crystal & space group & functional & states at the Fermi level [per eV per atom] \\
\hline
hexagonal La$_3$NbSb$_5$ & No. 193 & r2SCAN+rVV10 & 0.43 \\
Pd4Au3Pb & I4/mmm & r2SCAN & 0.39 \\
NaCl-type neodymium monoselenide & - & r2SCAN+rVV10 & 0.48 \\
Nb4Ge2CN & P-3m1 & r2SCAN & 0.36 \\